Pt₆RhZn (P4/mmm) / r2SCAN meta-GGA / D(E_F) with spin-orbit interaction: 1.12 per eV per atom / cohesion energy calculated with SO coupling: 4.88 eV atom⁻¹